Formula; Space group; Method; ΔHf [eV atom⁻¹]
CaAuBi; P-62m; r²SCAN; -0.7